Computed values

According to HISS, CoPtAuAgSn4 [No. 8] has a calculated band gap of 0.00 eV.